Simulation summary

Eliashberg theory (on r2SCAN's linear response, with PBEsol's spin-orbit correction) predicts that HfZn2Al (space group P4/mmm) has a Sommerfeld coefficient γ (r2SCAN, SOC-corrected where applicable) of 3.14 mJ/(mol K²), a superconducting transition temperature from anisotropic Eliashberg theory in r2SCAN, including any correction for spin-orbit coupling of 0.0 K, an electron-phonon interaction constant λ of 0.23, an isotropic Eliashberg Tc (r2SCAN, SOC-corrected where applicable) of 0.0 K, a λep⟨(ħω)²⟩ in r²SCAN, including any correction for spin–orbit coupling of 88 meV² and a logarithmic average phonon frequency ω_log of 16.2 meV.